Task: estimate the DFT-r2SCAN result for a (100)-oriented MgAg2Cu surface (#119) (film thickness 3.9 Å) (remark: doubtful).
Answer: work function Φ 3.99 eV